DFT results

low-density a-InGaZnO4 model with ρ = 5.24 g·cm⁻³, Zn atom (bonded to 4 O; to 5 O without the defect; 2.29 Å from the defect) at an O vacancy (charge 0; the missing O was bonded to 2 In and 2 Zn; nearest metals In at 1.5 Å, Zn at 2.3 Å, In at 2.3 Å, Zn at 3.3 Å and Ga at 3.4 Å) by r2SCAN meta-GGA (remark: not checked against measurements; a learned potential made the glass; with the core hole its sign may differ) → initial-state Zn 1s core-level shift (CLS) from the mean Zn binding energy in the defect-free film 0.61 eV, initial-state chemical shift of the Zn 1s XPS binding energy from the same atom's defect-free value 0.57 eV